Calculated properties

| formula | symmetry | functional | ρλ figure of merit for basal-plane transport [10⁻¹⁶ Ω m²] | c-axis resistivity scaling figure of merit (ρ$_{0λ}$) [10⁻¹⁶ Ω m²] | ν (Hill average) | polycrystalline longitudinal sound velocity [km/s] | isotropic aggregate V$_{S}$ [km/s] | θ$_{D}$ from the mean sound velocity [K] |
|---|---|---|---|---|---|---|---|---|
| C1 Hf1 N2 Ta2 | #156 | GGA-PBEsol | 6.489 | 7.470 | 0.271 | 6.141 | 3.444 | 513.6 |